Compound & Case & Functional & Remark & Nuclear quadrupole coupling constant C_Q of ¹⁷O [MHz] \\
\hline
amorphous InGaZnO4 (cooled at 3 K/ps) & O atom (bonded to 1 Ga and 3 Zn; 3.62 Å from the defect) at an O vacancy (charge 0; the missing O was bonded to 3 In and 1 Zn; nearest metals Zn at 1.7 Å, In at 1.8 Å, In at 2.6 Å, In at 3.1 Å and In at 3.3 Å) & HSE06 on r2SCAN geometries & such values missed their lab check; a learned potential made the glass; the sign means little, as η is near 1 & 2.88 \\